Compound & Space group & Case & Functional & ⁶⁹Ga quadrupolar coupling constant C$_{Q}$ [MHz] & net spin within the atom's Voronoi cell [electrons] \\
\hline
wurtzite GaN & P63mc & Fe on Ga's site next to Ge on Ga's site, charge 0, spin 2, about C1 symmetry, nucleus: Ga with 4 N at 1.92 to 1.96 Å, 3.15 Å from the atom with the most spin, the higher in isotropic coupling's size of 2 such & r2SCAN on HSE06 geometries & -7.61 & 0.008 \\